| crystal | space group | method | remark | enthalpy of mixing ΔH_mix from the R-3m end members HfS2 and ZrS2 [meV/atom] |
|---|---|---|---|---|
| HfZrS4 | P2/m | TPSSh | doubtful: it includes the strain energy of another functional's geometry | 0.774 |
| HfZr3S8 | R-3m, rhombohedral | HSE06+D3 | - | 0.817 |